We ran r²SCAN on an extra Co atom in amorphous La2O3 (charge +2, mean over cells' lowest sites) (remark: this method missed its lab check; a learned potential made the glass) and found that its distance from Co to its nearest atom is 1.84 Å.

We ran r²SCAN on Co_i in amorphous La2Hf2O7 (in the -1 charge state, mean over the most stable site of each cell) (remark: this method missed its lab check; a learned potential made the glass) and found that its distance from Co to its nearest atom is 1.86 Å.

When interstitial Co in a-SiOₓ with stoichiometry parameter x = 1.5 (in the -1 charge state, mean over the most stable site of each cell) is calculated with r²SCAN (remark: this method missed its lab check; the glass is a bond-switching model), the distance from Co to its nearest atom is 2.08 Å.

When Co_i in amorphous HfAl2O5 (in the +2 charge state, mean over the most stable site of each cell) is calculated with r²SCAN (remark: this method missed its lab check; a learned potential made the glass), the distance from Co to its nearest atom is 1.92 Å.